First-principles data

## chalcopyrite copper indium disulfide, (110) surface plane, 9.9 Å film
DFT (r2SCAN) results
ionisation energy: 5.22 eV
lab value: CuInS2 (I-42d): ionisation energy 5.05 eV

## Mg2ZnO3 (Immm), (001) surface, 13.6 Å film
hybrid DFT (HSE06) results
ionisation energy: 5.46 eV

## cadmium(II) iodide, 2D slab, under +1% of biaxial strain in its plane
DFT (LDA) results
ionisation energy: 6.52 eV

## tungsten disulphide, 2D slab
DFT (LDA) results
ionisation energy: 5.95 eV

## Mo3S4Te2, sheet
DFT-PBEsol results
remark: doubtful
ionisation energy: 4.90 eV

## GeSiO4 (P21), (001) surface, 21.1 Å film
HSE06@PBE results
ionisation energy: 9.47 eV

## Al6Te3Se2S, sheet
DFT (r2SCAN) results
remark: doubtful
ionisation energy: 5.47 eV

## tripotassium phosphide (P6_3/mmc, hexagonal), (0001) surface plane, 5.1 Å film
DFT-PBE results
ionisation energy: 2.08 eV

## aluminium niobate (Pnc2, orthorhombic), (010) surface plane, 6.9 Å film
DFT (LDA) results
ionisation energy: 7.73 eV

## Hg4ZnTe5 (Imm2, orthorhombic), (100) surface plane, 9.0 Å film
optB88-vdW results
ionisation energy: 5.07 eV

## BaSnS2 (P2_1/c, monoclinic), (010) surface plane, 18.0 Å film
DFT-PBEsol results
ionisation energy: 3.74 eV

## beta-zinc pyrovanadate (C2/m, monoclinic), (110) surface plane, 5.0 Å film
DFT (r2SCAN) results
ionisation energy: 8.01 eV

## CaGa2P2 (P6_3/mmc, hexagonal), (11-20) surface plane, 7.7 Å film
HSEsol results
ionisation energy: 3.98 eV

## Al2CS (P3m1), (11-20) surface, 8.6 Å film
HSE06@PBE results
ionisation energy: 5.22 eV

## zinc-blende cadmium(II) selenide (F-43m, cubic), (110) surface plane, 8.8 Å film
DFT-PBE results
ionisation energy: 5.73 eV
lab value: CdSe (wurtzite, P63mc): ionisation energy 6.62 eV ((110) face, photothreshold)

## AlGaMgO4 (R3m, rhombohedral), (11-20) surface plane, 7.9 Å film
BLYP results
ionisation energy: 5.51 eV

## wurtzite InAs (P63mc), (10-10) surface, 7.4 Å film
DFT-PBEsol results
ionisation energy: 4.92 eV
lab value: InAs (F-43m): ionisation energy 5.31 eV (photothreshold)

## tetragonal indium(II) telluride (I4/mcm, tetragonal), (101) surface plane, 8.3 Å film
DFT (LDA) results
ionisation energy: 4.62 eV

## tantalum monophosphide (I4_1md, tetragonal), (110) surface plane, 8.3 Å film
HSEsol results
remark: doubtful: the step to a band edge, which was taken from another method's bands, may not hold here
ionisation energy: 4.25 eV

## Ca2SeTe (R3m, rhombohedral), (11-20) surface plane, 9.5 Å film
DFT-PBEsol results
ionisation energy: 5.29 eV

## Ba2HfO4 (I4/mmm), (001) surface, 13.6 Å film
HSE06@PBE results
ionisation energy: 4.88 eV

## lanthanum yttriate (P3m1, trigonal), (11-20) surface plane, 7.6 Å film
DFT-PBEsol results
ionisation energy: 4.25 eV

## PbGeS2, 2D slab
hybrid DFT (HSE06) results
ionisation energy: 4.61 eV

## aluminium monoselenide, 2D slab
PBE0@PBE results
ionisation energy: 6.71 eV